1. Ta₃Mo₃C₄(110) in No. 99, t_film = 4.4 Å: r2SCAN+SOC (remark: doubtful: it includes the strain energy of another functional's geometry) surface energy per unit area 1.79 J/m2
2. wolframite InTaO4 in P2/c, (001) surface, 10.3 Å film: MACE-MPA-0+D3(BJ) (machine-learned potential) surface energy per unit area 1.53 J/m2
3. YCuSi₃(110) in No. 10, t_film = 8.4 Å: HSEsol (remark: doubtful: it includes the strain energy of another functional's geometry) surface energy per unit area 1.12 J/m2
4. Ca₅MgS₆(010) in No. 12, t_film = 11.8 Å: PBEsol surface energy per unit area 0.97 J/m2